First-principles data

Compound	Method	E_rel (start = 0) [eV]
Si: the Si(001) surface with 1 Sb, 1 Si and 3 H added, structure 8dfb3f	PBEsol	-1.71